DFT results

Task: estimate the HSE06 result for neutral antisite phosphorus on the antimony sublattice in B4PAs2Sb in Cm (vs. pure elements, 48 atoms/cell) (remark: doubtful: it includes the strain energy of another functional's geometry).
Answer: defect formation energy -1.6 eV

Q: What does r²SCAN give for zinc replacing gallium in NiGa4Al in I4/mcm (1-in-16 replacement) (remark: doubtful)?
A: The substitution energy E_sub is 0.2 eV.

Task: estimate the r²SCAN+rVV10 result for titanium replacing vanadium in VW2 in I4/mmm (1-in-9 replacement).
Answer: substitution energy E_sub 0.3 eV

Task: estimate the GAM result for the (0001) surface of NiSe in P6_3/m (5.6-Å-thick slab) (remark: doubtful: it includes the strain energy of another functional's geometry).
Answer: surface energy per unit area 0.3 J m-2

Q: What does BLYP give for the (001) surface of AuBiAs in P2_13 (6.6-Å-thick slab)?
A: The VBM depth below vacuum is 4.3 eV.

Task: estimate the rVV10 result for a neutral Sn-on-Pt antisite in NbSnPt2S8 in C2/m (24-atom cell) (remark: doubtful: the cells may differ in a second way, such as a distortion that only some of them made, so their differences needn't come from the stated change).
Answer: electronic DOS in a window of about ±0.4 eV centered on the Fermi energy 0.209 states/eV per atom

Q: What does r²SCAN+D3(BJ)-ATM give for Sr4Ti4O11 in Pmm2?
A: The net magnetization is 0.1 μB/atom.

Q: What does rMS-RPBEl give for TiNb2Al9 in Fmmm?
A: The electronic DOS in a window of about ±0.4 eV centered on the Fermi energy is 0.283 states/eV per atom.

Q: What does r²SCAN give for Bi2Pd in Pa-3?
A: The electronic DOS in a window of about ±0.4 eV centered on the Fermi energy is 0.438 states/eV per atom.

Q: What does r²SCAN give for Sc3MnAl3Si2 in P31m (remark: not the ground state)?
A: The lattice parameter along the a axis is 6.602 angstrom and the lattice parameter c is 4.042 angstrom.

Task: estimate the RPA@r²SCAN result for Sb2H8IBr in P4mm.
Answer: energy of mixing ΔE_mix (reference states: SbH4Br and SbH4I, both in space group P4/nmm) 6.189 meV per atom

Task: estimate the r²SCAN result for Sr substituting for K in KReO4 in C2/c (1 in 4).
Answer: maximum site-projected spin moment 0.280 Bohr magnetons

Task: estimate the MACE-MPA-0 (machine-learned potential) result for Y6BiSb2O6 in Fmmm.
Answer: VRH shear modulus G 29.60 GPa, Young's modulus E in the Hill approximation 79.31 GPa, highest phonon frequency at q = 0 for the cell used in the calculation 562.6 cm-1, energy of mixing ΔE_mix (reference states: Y2BiO2 and Y2SbO2, both in space group I4/mmm) 2.238 meV per atom, ν_VRH 0.340 and vL (polycrystal) 4.516 km/s

Q: What does PBEsol give for Ni2CuAg5Al2 in Pm?
A: The cell volume per atom is 15 A^3/atom.

Q: What does HSE06 give for neutral antisite copper on the zirconium sublattice in CaZrCu2 in P4/mmm (32-atom supercell)?
A: The electronic DOS in a window of about ±0.4 eV centered on the Fermi energy is 0.632 states/eV per atom.

Q: What does HSE06 give for the (010) surface of Cs2SnZn2Te4 in C2/m (6.7-Å-thick slab)?
A: The surface energy per unit area is 0.3 J m-2.